| crystal | system | functional | remark | molecular adsorption energy, E(surface + molecule) − E(surface) − E(molecule) [eV] |
|---|---|---|---|---|
| amorphous SiO2 with 4.1 Si-CH3 groups/nm² | Mo(CO)6 adsorbed, 1.45 nm² cell | ωB97M-V//r2SCAN+rVV10 | not checked against measurements; one patch of a glass that a learned potential made; the slab may have a lower form | -0.59 |